Computed values

amorphous Al2O3 with 7.2 F per nm², surface F atom (bonded to Al; accepting an H bond from S; 0.3 Å above the adsorbate-free surface's top heavy atom) beside intact adsorbed H2S, coverage 0.90 per nm² | HSE06 ΔSCF on r2SCAN+rVV10 geometries (remark: its lab check passed, but had no case like this; one small patch, and a learned potential made the glass; the surface is metastable, as it has a lower form; a bond of the surface opens) | core-level F 1s binding energy (from the vacuum level of the adsorbate-free surface, calibrated to one measured line): 691.31 eV
AlH2F* → AlHF* + H* step on the Al-terminated γ-TiAl(110) slab | harmonic transition-state theory on RPBE//rev-vdW-DF2 | log10 of the backward rate constant in s⁻¹ (300 °C, per site at unit coverages): 9.5 | log10 of the reaction probability per collision from the gas (300 °C): 0.0
gas-phase dissociation HfCp2(OH) → HfCp2 + OH | PBE0-D3(BJ)//ωB97X-D3(BJ) (remark: not checked against measurements; a ground state's spin is unsure) | bond dissociation energy at 0 K: 5.34 eV
β-Si3N4, H-C pair (H(i)–C(N)), charge -1, spin 1/2, on the N site with 3 Si at a mean 1.74 Å, about Cs symmetry, nucleus: N with 3 Si at 1.71 to 1.74 Å, 1.74 Å from the atom with the most spin, mean of 2 alike, the higher in isotropic coupling's size of 2 such | r2SCAN on HSE06 geometries (remark: this charge is never the stable one; in a test radical the isotropic part was over 25% off the all-electron value) | isotropic ¹⁴N hyperfine coupling a: 44.9 MHz | axial ¹⁴N hyperfine coupling b (A∥ = a + 2b): 1.61 MHz
the reaction Al(Me-amd)I2* → AlI2* + Me-amd* on Al/Co-terminated CoAl(110), Me-amd: N,N'-dimethylacetamidinate | harmonic transition-state theory on RPBE//rev-vdW-DF2 (remark: close to its periodic image, so may depend on the cell's size; only an estimate, as no saddle converged; further bonds break past the saddle) | log10 of the reaction probability per collision from the gas (300 °C): -21.2
gaseous VCl3(SH), name: trichloro(sulfanyl)vanadium | ωB97M-V//ωB97X-D3(BJ) (remark: not checked against measurements; unsure, as CCSD(T) disagrees) | vertical ionization energy: 9.46 eV | adiabatic ionization energy: 9.26 eV | vertical electron affinity: 3.38 eV | adiabatic electron affinity: 3.93 eV | anion vertical detachment energy: 4.32 eV
gaseous Rh(OH)3, name: trihydroxorhodium | ωB97X-D3(BJ) | zero-point energy: 1.157 eV | lowest harmonic wavenumber: 160 cm-1 | highest harmonic wavenumber: 3806 cm-1
a free-standing (110) film of 6 cation layers cut from tetragonal (P42/nmc) ZrO2, indexed on a 3.6 × 3.6 × 5.2 Å cell, with 2 × (O added as a peroxide) on each face per 26 Å² cell | r2SCAN+rVV10 (remark: the same calculation in HSE06 missed its lab check; the k-mesh can miss a band edge) | ionisation energy (from the bulk band edge, mean of both faces): 8.43 eV
bare cobalt(0001), reaction [C5H14NSi]* + MoO2Cl2 → Cl* + [C5H14NSi]MoO2Cl* at a full inhibitor layer of (dimethylamino)trimethylsilane (bound by SiMe3(NMe2) → SiC5H14N* + ½ H2; 2.0 per nm²), 1.47 nm² surface unit cell, gas-phase pressure of 10 Pa | transition-state theory on r2SCAN+rVV10 (remark: not checked against measurements; an upper limit; other bonds change too; with estimated vibrations) | log10 of the net rate per site in s⁻¹, ignoring competing reactions (250 °C): 4.2 | log10 of the net rate per site in s⁻¹, ignoring competing reactions (400 °C): 4.2 | log10 of the net rate per site in s⁻¹, ignoring competing reactions (550 °C): 4.1
bare RuAl (110) substrate, surface Ru atom (bonded to 6 Al and 4 Ru, and to S and O of the adsorbate; 0.1 Å above the adsorbate-free surface's top heavy atom) beside reacted SOCl2 (split into OS (on Al and Ru) and 2 × Cl (on Al and Ru)), coverage 1.00 × 10¹⁴ cm⁻² | r2SCAN+rVV10 (remark: other products may be lower) | shortest bond length Ru-Al: 2.52 Å | longest bond length Ru-Al: 2.71 Å | shortest bond length Ru-Ru: 2.99 Å | longest bond length Ru-Ru: 3.01 Å | bond length Ru-S (to the adsorbate): 2.26 Å | bond length Ru-O (to the adsorbate): 2.32 Å
abstraction reaction SiH(CH3)3 + OH → Si(CH3)3 + H2O in the gas phase | PBE0-D3(BJ)//ωB97X-D3(BJ) | reaction enthalpy at 298 K: -103.2 kJ/mol
alpha-Ti, vacancy-Ag pair (Vac(Ti)–Ag(Ti)), in the lowest-energy configuration along its migration path | r2SCAN | local moment on the solute: 0.0 μB | change in the total moment from the defect: 0.3 μB